DFT results

DFT-PBEsol run on anatase O₂Ti [I4₁/amd], Cᵢ migration, path: the lowest for long-range travel, charge +4 (remark: not checked against measurements) finished: migration barrier = 1.19 eV, migration volume (positive if pressure raises the barrier) = 1.4 Å³, slope of the migration barrier with tensile biaxial strain in the (001) plane = -57 meV/%, slope of the migration barrier with tensile strain under uniaxial stress along [100] (minimum over orientations) = -34 meV/%, slope of the migration barrier with tensile strain under uniaxial stress along [100] (maximum over orientations) = -13 meV/%
r2SCAN+rVV10//rev-vdW-DF2 run on SiF₂I₂* ⟶ SiF₂I* + I* at the Si-terminated (011) facet of IrSi (lattice constants b < a < c) (remark: not checked against measurements) finished: reaction energy (each species adsorbed separately) = -2.12 eV
DFT-HSE06 run on wurtzite Zn0.67Mg0.33O with In on 8.33% of the cation sites and compensating vacancies on 4.17% of the cation sites, stress-free, one quasi-random Zn26Mg16In4O48 cell, single domain (remark: not checked against measurements) finished: piezoelectric constant e33 = 2.29 C/m², piezoelectric constant e31 = -0.45 C/m², piezoelectric constant e15 = -0.33 C/m², piezoelectric constant e31,f of a clamped film = -2.35 C/m²
ωB97M(2) with measured sublimation enthalpies run on Mo(CH₂CHCHCH₂)₃(g) + 3 CH₃CH₂OH(g) → Mo(s) + 3 CH₃CHO(g) + 6 C₂H₄(g) (remark: the same calculation in ωB97M-V missed its lab check) finished: reaction enthalpy at 298 K = 2.14 eV